Calculated properties

Crystal	Symmetry	Case	Theory	Remark	Result
cubic BaSrTi2O6	Fm-3m	+1.5% biaxial strain in the (001) plane	WC	-	volume 13 Å³/atom
GeBi2Te4	-	two-dimensional crystal	DFT-PBEsol	-	lattice constant a 4.292 Å; mean distance to the nearest neighbour 3.005 Å; height between the outermost atoms 10.93 Å; shortest distance from Ge to its first shell of neighbours 2.971 Å; longest distance from Ge to its first shell of neighbours 2.971 Å
orthorhombic RuW2NbO8	Cmmm	+1.5% uniaxial strain along [001]	DFT-PBE	doubtful	density of states within about 0.4 eV of the Fermi level 0.329 states/eV per atom
orthorhombic WMoRuB2	Cmmm	-	DFT-PBE	-	density of states within about 0.2 eV of the Fermi level 0.727 states/eV per atom